Simulation summary

| Crystal | Symmetry | System | Theory | Computed E_g (direct) [eV] |
|---|---|---|---|---|
| H2ILi | P21/m | +1.5% biaxial strain in the (001) plane | HSE06+D3(BJ) | 5.806 |